Crystal  Symmetry  Method  Calculated direct band gap [eV]
Sn<sub>2</sub>SO<sub>3</sub>  #166  HSE  3.122